## AuNb(PO4)2 [C2/m, No. 12]
DFT (r2SCAN) results
heat of formation: -2.20 eV per atom

## β-ytterbium pyrosilicate, at 600 K
DFT (r2SCAN) results
upper cut-off frequency enclosing 50% of the integrated spectral thermal conductivity κ(ω) for 100 nm grains: 71 cm⁻¹
upper cut-off frequency enclosing 90% of the integrated spectral thermal conductivity κ(ω) for 100 nm grains: 404 cm⁻¹